## gaseous BBr2(SMe2), name: dibromo(dimethyl sulfide)boron
ωB97M-V//ωB97X-D3(BJ) results
remark: not checked against measurements; a ground state's spin is unsure
adiabatic electron affinity EA_ad (anion fragments into a weakly bound complex): 0.88 eV

## aqueous oxidation of the Si-H bond of Si(OSiH3)3-H (a cluster model of silicon's native oxide) by H2O2 with F⁻, 3 extra explicit H2O, preassociated etchant at 1 mol/L, multistep oxidation
ωB97M-V/C-PCM//B3LYP-D4 results
remark: this method missed its lab check; the change with temperature is unreliable; probably too high, as this functional overestimates saddles with a long O-O bond
log10 of the Eyring rate constant per bond (s⁻¹) at 80 °C and 1 M preassociated etchant: -5.2

## generalized stacking fault at half of the 1/6[11-2] displacement on (111) in a random fcc Cu₀.₅Pd₀.₅ alloy, without solute segregation
r²SCAN results
remark: rough
expansion normal to the fault plane: 0.06 angstrom

## the reaction Ru(CO)2* → Ru(CO)* + CO* on Ru/Si-terminated CsCl-type RuSi(110)
harmonic transition-state theory on RPBE//rev-vdW-DF2 results
200 °C forward rate constant, log10(k/s⁻¹): 4.8
300 °C forward rate constant, log10(k/s⁻¹): 6.2
400 °C forward rate constant, log10(k/s⁻¹): 7.2
log10 kb (s⁻¹ per site, unit coverages) at 300 °C: 8.3